Compound & Symmetry & System & Method & Result \\
\hline
AgZn2GaSe4 & I-4 & - & r²SCAN & high-frequency dielectric constant ε_∞ (r2SCAN) 7.19 \\
Bi4S & R-3m & - & r2SCAN, intrinsic part, bands filled at 300 K & σ_SH (r2SCAN) 385 ħ/e S/cm; r2SCAN spin Hall conductivity with spin polarization parallel to the spin current 78 ħ/e S/cm \\
K2ZnTiSe4 & I-42m & - & GGA-PBEsol & density 4.16 g/cm^3; formation energy with respect to competing phases 49 meV per atom \\
BaIn4Se7 & Pc & - & r²SCAN & density 5.06 g/cm^3; formation energy with respect to competing phases 35 meV per atom; E_coh 3.44 eV per atom \\
Zn5CrSn5N12 & Pc & - & Meep, on r2SCAN with the gap of HSE06 & wire-grid polarizer extinction ratio at 193 nm 45.7 dB; optical transmission through the wire-grid polarizer (WGP) at 193 nm 27 % \\
FeCu3Al6 & P-3m1 & - & r²SCAN & net magnetization 0.1 Bohr magnetons per atom \\
W2S7 & P3m1 & - & HSE06+D3 & atomic volume 19 Å³/atom \\
RbSr10SnSb9 & Iba2 & temperature: 300 & Boltzmann equation in PET-MAD, on a structure that the potential relaxed and DFT didn't & directionally averaged lattice contribution to the thermal conductivity at 300 K (MLFF + BTE) 0.36 W/m-K; κ_L along the highest-κ_L direction (BTE, MLIP, 300 K) 0.38 W/m-K; smallest principal value of the MLIP-based BTE lattice thermal conductivity tensor at 300 K 0.34 W/m-K; lattice thermal conductivity anisotropy ratio κ_max/κ_min at 300 K (BTE, machine-learned potential) 1.13; average isotopically pure lattice thermal conductivity at 300 K (BTE, machine-learning potential) 0.36 W/m-K; mean ratio of phonon linewidth to phonon frequency at 300 K from the Boltzmann equation with MLIP force constants 4.26 % \\